DFT results

gaseous MnCp(CO)(PF3), name: carbonyl(cyclopentadienyl)(trifluorophosphine)manganese; ωB97M-V without VV10//ωB97X-D3(BJ) (remark: not checked against measurements; a ground state's spin is unsure); mean static electronic polarizability: 18.2 Å³